1. Cu [Fm-3m], adsorbed atomic Cl on the (111) surface, unreconstructed, with the B step (close-packed, with a triangular microfacet), on the vicinal (332) surface with terraces 11.7 Å wide, one Cl per 7.6 Å of step: RPBE on rescaled PBEsol geometries (remark: not checked against measurements) step binding energy (most stable step site vs. most stable terrace site, positive if the step is favored) 0.35 eV, change in step line energy upon Cl segregation from the terrace to the step edge -45 meV/Å, log₁₀ of the step/terrace Boltzmann population ratio per site at 25 °C (lowest-energy site of each, dilute limit) 6.0, log₁₀ of the step/terrace Boltzmann population ratio per site at 200 °C (lowest-energy site of each, dilute limit) 3.8, log₁₀ of the step/terrace Boltzmann population ratio per site at 400 °C (lowest-energy site of each, dilute limit) 2.7
2. Mo (molybdenum) [Im-3m, No. 229], foreign Cu atom on the (110) crystal face, unreconstructed, with the step along [1-11], on the vicinal (5 4 -1) surface with terraces 11.5 Å wide, one Cu per 8.1 Å of step: r2SCAN+rVV10 on rescaled PBEsol geometries (remark: not checked against measurements) step binding energy (most stable step site vs. most stable terrace site, positive if the step is favored) 0.34 eV, change in step line energy upon Cu segregation from the terrace to the step edge -42 meV/Å, log₁₀ of the step/terrace Boltzmann population ratio per site at 25 °C (lowest-energy site of each, dilute limit) 5.7, log₁₀ of the step/terrace Boltzmann population ratio per site at 200 °C (lowest-energy site of each, dilute limit) 3.6, log₁₀ of the step/terrace Boltzmann population ratio per site at 400 °C (lowest-energy site of each, dilute limit) 2.5
3. Ru (ruthenium metal) [P6_3/mmc, No. 194], adsorbed Cl* on the (0001) facet, unreconstructed, with the B step (close-packed, with a triangular microfacet), on the vicinal (01-19) surface with terraces 10.5 Å wide on average, between A and B steps in turn, one Cl per 8.1 Å of step: r2SCAN+rVV10 on rescaled PBEsol geometries (remark: not checked against measurements) step binding energy (most stable step site vs. most stable terrace site, positive if the step is favored) 0.23 eV, change in step line energy upon Cl segregation from the terrace to the step edge -28 meV/Å, log₁₀ of the step/terrace Boltzmann population ratio per site at 25 °C (lowest-energy site of each, dilute limit) 3.8, log₁₀ of the step/terrace Boltzmann population ratio per site at 200 °C (lowest-energy site of each, dilute limit) 2.4, log₁₀ of the step/terrace Boltzmann population ratio per site at 400 °C (lowest-energy site of each, dilute limit) 1.7
4. Ni (nickel) [Fm-3m, No. 225], foreign Au atom on the (111) crystal face, unreconstructed, with the B step (close-packed, with a triangular microfacet), on the vicinal (332) surface with terraces 11.3 Å wide, one Au per 7.3 Å of step: r2SCAN+rVV10 on rescaled PBEsol geometries (remark: not checked against measurements) step binding energy (most stable step site vs. most stable terrace site, positive if the step is favored) 0.25 eV, change in step line energy upon Au segregation from the terrace to the step edge -34 meV/Å, log₁₀ of the step/terrace Boltzmann population ratio per site at 25 °C (lowest-energy site of each, dilute limit) 4.2, log₁₀ of the step/terrace Boltzmann population ratio per site at 200 °C (lowest-energy site of each, dilute limit) 2.7, log₁₀ of the step/terrace Boltzmann population ratio per site at 400 °C (lowest-energy site of each, dilute limit) 1.9
5. Pt (platinum) [Fm-3m, No. 225], adsorbed H* on the (111) facet, unreconstructed, with the B step (close-packed, with a triangular microfacet), on the vicinal (332) surface with terraces 12.8 Å wide, one H per 8.3 Å of step: r2SCAN+rVV10 on rescaled PBEsol geometries (remark: not checked against measurements) step binding energy (most stable step site vs. most stable terrace site, positive if the step is favored) -0.06 eV, change in step line energy upon H segregation from the terrace to the step edge 7 meV/Å, log₁₀ of the step/terrace Boltzmann population ratio per site at 25 °C (lowest-energy site of each, dilute limit) -1.0, log₁₀ of the step/terrace Boltzmann population ratio per site at 200 °C (lowest-energy site of each, dilute limit) -0.7, log₁₀ of the step/terrace Boltzmann population ratio per site at 400 °C (lowest-energy site of each, dilute limit) -0.5
6. Ag [Fm-3m], adsorbed atomic S on the (111) surface, unreconstructed, with the A step (close-packed, with a square microfacet), on the vicinal (557) surface with terraces 14.1 Å wide, one S per 8.6 Å of step: GGA-PBEsol (remark: not checked against measurements; sensitive to the k-mesh) step binding energy (most stable step site vs. most stable terrace site, positive if the step is favored) 0.30 eV, change in step line energy upon S segregation from the terrace to the step edge -35 meV/Å, log₁₀ of the step/terrace Boltzmann population ratio per site at 25 °C (lowest-energy site of each, dilute limit) 5.0, log₁₀ of the step/terrace Boltzmann population ratio per site at 200 °C (lowest-energy site of each, dilute limit) 3.2, log₁₀ of the step/terrace Boltzmann population ratio per site at 400 °C (lowest-energy site of each, dilute limit) 2.2